Simulation summary

* TeSe$_{3}$O [P1, triclinic], $\mathrm{As_{Se}}$ defect (site 4 of 6), 1/18 substitution: HSE06 (remark: doubtful: it includes the strain energy of another functional's geometry) substitution energy 1.63 eV
* Pd-Cu compound PdCu$_{8}$ [I4/mmm, tetragonal], (100) face, slab thickness = 3.8 Å: SevenNet-0 (machine-learned potential) surface energy 1.58 J/m2
* ScInMnSe3 [Cmcm], (110) surface, 7.4 Å film: PBEsol (remark: not the ground state) density of states within about 0.2 eV of the Fermi level 0.266 states/eV per atom, spin polarisation near the Fermi level -33.13 %, largest spin moment on one atom 3.950 μB
* HfZr3Nb, (010) film, about 14 Å thick (on the ordered crystal's own axes), with Ta for the outermost Zr: HSE06 work function 4.08 eV
* Y-Pt-In compound Y$_{2}$Pt$_{2}$In$_{3}$ [C2/m, monoclinic], (001) face, slab thickness = 20.3 Å: r²SCAN+SOC density of states within about 0.2 eV of the Fermi level 0.600 states/eV per atom
* La$_{3}$CoAl$_{3}$Si$_{2}$ (lanthanum cobalt aluminum silicide) [P-62m, hexagonal]: PBEsol (remark: without LO-TO splitting) top optical phonon 304 cm-1
* ZrTiAs (zirconium titanium arsenide) [I4/mmm, tetragonal], (100) face, slab thickness = 3.7 Å: HISS (remark: doubtful: it includes the strain energy of another functional's geometry) surface energy 2.22 J/m2
* ZrVN2 [I41/amd], Co substituting for V, 1 in 8: PBEsol (remark: not the ground state; doubtful) density of states within about 0.4 eV of the Fermi level 0.586 states/eV per atom, spin polarisation near the Fermi level -10.08 %, net spin moment of the cell 1.961 μB, largest spin moment on one atom 1.943 μB
* Sn$_{3}$CuO$_{4}$ (tin copper oxide) [Amm2, orthorhombic], two-dimensional structure, number of layers: 2: r²SCAN+rVV10 calculated band gap 0.00 eV
* BaVS3 [Cmc21], (110) surface, 5.7 Å film: HISS (remark: doubtful) electron affinity 3.85 eV
* Cu$_{2}$SnCl$_{6}$ (copper tin chloride) [R-3, rhombohedral], two-dimensional structure, 1-layer-thick film: r²SCAN+D3(BJ) mean electron mass 0.55 m_e
* WMn$_{2}$Si (tungsten manganese silicide) [Cmmm, orthorhombic]: PBEsol volume 11.8 Å³/atom
* Ni$_{5}$AlSe$_{2}$ (nickel aluminum selenide) [I4/mmm, tetragonal], two-dimensional structure, 1-layer-thick film: rVV10 density of states within about 0.2 eV of the Fermi level 0.495 states/eV per atom
* In$_{3}$GaV$_{4}$O$_{16}$ (indium gallium vanadium oxide) [C2, monoclinic]: SCAN+rVV10 (remark: doubtful: it includes the strain energy of another functional's geometry) energy of formation -2.33 eV/atom
* SrLaIr$_{4}$Ge$_{4}$ (strontium lanthanum iridium germanide) [P4/mmm, tetragonal], neutral $\mathrm{Ir_{Ge}}$ defect (site 1 of 2), 30-atom host supercell: r2SCAN mean outward shift of the defect site's first shell of neighbours -0.010 Å, largest shift of a host atom 0.115 Å
* Mg3RhAg2 [P-3m1], neutral Rh vacancy, 48-atom cell: TM density of states within about 0.4 eV of the Fermi level 0.339 states/eV per atom
* BaSrSn$_{2}$F$_{12}$ (barium strontium tin fluoride) [R-3m, rhombohedral]: r2SCAN onset of strong absorption (10 per μm) 7.014 eV, reflectance at 589 nm 4.105 %, refractive index at 589 nm 1.508, extinction coefficient at 589 nm 0.000, refractive index at 193 nm 1.745, extinction coefficient at 193 nm 0.031
* Ca2AlF8 [C2/m], (100) surface, 13.1 Å film: r²SCAN+D3(BJ)-ATM surface energy 0.76 J/m2
* PtBi$_{2}$Se (platinum bismuth selenide) [R-3m, rhombohedral], (11-20) face, slab thickness = 5.9 Å: r²SCAN+SOC density of states within about 0.2 eV of the Fermi level 0.442 states/eV per atom
* Sc-Au-Al-Zn compound Sc$_{3}$Au$_{2}$AlZn$_{3}$ [Cm, monoclinic]: r²SCAN+SOC (remark: doubtful: the cell and its end members may not have kept one structure) energy of mixing from Sc3Au2Zn4 and Sc3Au2Al4 in the C2/m structure -12.59 meV/atom
* Ta-W-Mo compound Ta$_{6}$WMo [I4/mmm, tetragonal]: PBEsol lowest optical phonon at the zone centre (negative if imaginary) 103.5 cm⁻¹
* Ti3RhCo4Ir4 [P2/m]: mBEEF calculated band gap 0.00 eV
* Co-Au-Sn compound CoAuSn$_{6}$ [R-3, rhombohedral], $\mathrm{Ag_{Au}}$ defect, 1/4 substitution: optB88-vdW density of states within about 0.4 eV of the Fermi level 0.531 states/eV per atom
* La2Pd3CuAl4 [P-4m2], Ni substituting for Pd (4-fold site), 1 in 12: PET-OMat-S (machine-learned potential) substitution energy 0.81 eV
* SnGe$_{2}$SiSe$_{8}$ [P-4, tetragonal], $\mathrm{As_{Se}}$ defect (next to 1 Ge and 1 Si), 1/16 substitution: r2SCAN net spin moment of the cell 1 μB, largest spin moment on one atom 0.400 μB
* Hf$_{2}$ScPdCu$_{2}$Zn$_{3}$ [Amm2, orthorhombic]: r2SCAN calculated band gap 0.00 eV
* HfTaS3Se [Pm]: HSEsol density of states within about 0.2 eV of the Fermi level 0.288 states/eV per atom
* Li$_{2}$NbF$_{6}$ (lithium niobium fluoride) [P-31m, trigonal], (11-20) face, slab thickness = 9.9 Å: PBEsol density of states within about 0.2 eV of the Fermi level 1.330 states/eV per atom
* Rh-Cu compound Rh$_{5}$Cu$_{2}$ [Immm, orthorhombic]: r²SCAN+D3(BJ) density of states within about 0.4 eV of the Fermi level 1.208 states/eV per atom
* Cd$_{2}$Hg$_{2}$STe$_{3}$ [R3m, rhombohedral], (11-20) face, slab thickness = 11.2 Å: LDA (remark: doubtful: it includes the strain energy of another functional's geometry) surface energy 0.26 J/m2
* Y$_{4}$SnPTe$_{2}$ [P2/m, monoclinic], $\mathrm{S_{Te}}$ defect (site 1 of 2), 1/8 substitution: rMS-RPBEl density of states within about 0.4 eV of the Fermi level 0.294 states/eV per atom
* Zn$_{2}$InAl$_{3}$O$_{8}$ (zinc indium aluminum oxide) [R-3m, rhombohedral], $\mathrm{Ge_{In}}$ defect, 1/4 substitution: r2SCAN lattice constant a 5.779 Å, lattice constant c 14.72 Å, mean distance from the doped site to its 6 nearest neighbours 1.913 Å, change in volume per atom -0.790 %